DFT results

Q: What does PBEsol + Boltzmann transport with a constant relaxation time give for tetragonal Zn12Sc (space group I4/mmm, No. 139) (crystal structure from r2SCAN) (remark: the same calculation in r2SCAN missed its lab check on Hall coefficients for a constant mean free path; the mean Hall coefficient's sign depends on the scattering that is assumed)?
A: The ordinary RH (B ∥ a, B → 0, 295 K) is -2.53 ×10⁻¹⁰ m³/C, the low-field ordinary Hall coefficient RH at 295 K for B ∥ c is 0.796 ×10⁻¹⁰ m³/C and the directionally averaged low-field Hall coefficient R0 at T = 295 K is -1.42 ×10⁻¹⁰ m³/C.

Q: What does optB88-vdW//rev-vdW-DF2 give for the reaction AlI* + H* → Al* + HI* on Al-terminated γ-TiAl(110) (remark: this method puts whole depositions too far uphill)?
A: The ΔE of reaction with adsorbates at infinite separation is 2.49 eV.

Q: What does r2SCAN+rVV10//rev-vdW-DF2 give for solid Sc(C5H5)3 (molecular crystal, space group P212121, 4 formula units per primitive cell, hypothetical packing copied from the Yb analogue) (remark: the same calculation in rev-vdW-DF2 missed its lab check on differences between like compounds; melting and decomposition are ignored)?
A: The log₁₀[p_vap(25 °C)/Pa] is -5.2, the log₁₀[p_vap(125 °C)/Pa] is 0.0, the log₁₀[p_vap(175 °C)/Pa] is 1.7, the log₁₀[p_vap(225 °C)/Pa] is 3.0 and the sublimation temperature T_sub at a vapour pressure of 1 mmHg is 463 K.

Q: What does r2SCAN give for a Zn atom (bonded to 4 O at 1.90 to 2.10 Å) in InGaZnO4 (amorphous, low density, 5.53 g/cm³) (defect-free, melt-quenched sample 7) (remark: such values missed their lab check; a learned potential made the glass)?
A: The ⁶⁷Zn NQCC (C_Q) is 24.7 MHz and the η (EFG) is 0.65.

Task: estimate the ωB97M-V//ωB97X-D3(BJ) result for the gas-phase dissociation (SiMe2OMe)2O⁺ (rearranged) → CH3OSi(CH3)2OSi(CH3)2OCH2 + H⁺ (parent molecule: 1,3-dimethoxytetramethyldisiloxane) (remark: not checked against measurements).
Answer: energy of dissociation at 0 K 8.97 eV

Q: What does RPBE at r2SCAN's lattice give for C_Si-Na_i in low quartz (silicon dioxide) (charge 0, C1 symmetry, local vibrational mode: the highest of 2, mainly a stretch of O-C) (remark: its lab check passed, but had no case like this)?
A: The harmonic vibrational wavenumber is 1307 1/cm.

Q: What does r2SCAN-D4/SMD//B3LYP-D4 give for the cleavage of the Ge-Cl bond in Ge(OH)3-Cl by aqueous F⁻ (explicit solvation by 3 further H2O, 1 mol dm⁻³ etchant, by an associative mechanism) (remark: this method missed its lab check)?
A: The relative Gibbs energy of the pre-reactive complex (25 °C, separated reactants as zero) is 0.0 kJ/mol, the Gibbs energy of activation Δ‡G for TS1 measured from the isolated reactants (formation of the Ge-F bond, 25 °C) is 14.1 kJ/mol, the relative Gibbs energy of the intermediate adduct (25 °C, separated reactants taken as zero) is -20.9 kJ/mol, the G(TS2) − G(separated reactants) for the Ge–Cl bond-breaking step at 25 °C is -12.4 kJ/mol and the G_rel of the product complex (25 °C, reference: infinitely separated reactants) is -25.7 kJ/mol.

Task: estimate the rev-vdW-DF2//r2SCAN+rVV10 result for methoxytrimethylsilane adsorbed on amorphous Al2O3 with 7.2 OH per nm² (1.11 nm² cell) (remark: not checked against measurements; one patch of a glass that a learned potential made; the slab has a lower form).
Answer: adsorption energy of the intact molecule, negative when bound -1.05 eV

Task: estimate the HSE06 result for Mn_Si in 4H-silicon carbide (space group P63mc, No. 186) (4H polytype, charge 0, spin 3/2, on the hexagonal site of Si, about C3v symmetry, nucleus: Si with 4 C at 1.88 to 1.89 Å, 3.09 Å from the atom with the most spin, mean of 6 alike) (remark: may be spin-contaminated; the isotropic part lacks core polarization).
Answer: ²⁹Si Fermi contact term -10.6 MHz and ²⁹Si dipolar hyperfine coupling T (A∥ = a_iso + 2T) -0.73 MHz

Q: What does r2SCAN give for F on O's site in monoclinic HfO2 (space group P21/c) (on the 4e site with 3 Hf + 1 O neighbours at a mean 2.19 Å)?
A: The unpaired-electron count n_unp at a net charge of +1 is 0.0, the unpaired-electron count n_unp at a net charge of 0 is 1 and the unpaired-electron count n_unp at a net charge of -1 is 0.0.

Q: What does PBEsol give for wurtzite Al0.75Sc0.25N with silicon substituted on 18.8% of cation sites and a compensating cation-vacancy concentration of 6.25% of cation sites (single-domain, fully relaxed Al24Sc12Si9N48 supercell, one special quasi-random structure) (remark: the same calculation in r2SCAN+rVV10 missed its lab check)?
A: The d33 is 25.9 pm/V, the d31 is -8.1 pm/V, the d15 is -2.1 pm/V and the clamped-film piezoelectric coefficient d33,f along c is 16.11 pm/V.

Q: What does r2SCAN+rVV10 give for Mn_1 on monolayer MoS2 (adsorption only, no surface reaction) (remark: this method missed its lab check)?
A: The energy released on adsorbing a free atom from vacuum (positive if exothermic) is 1.05 eV.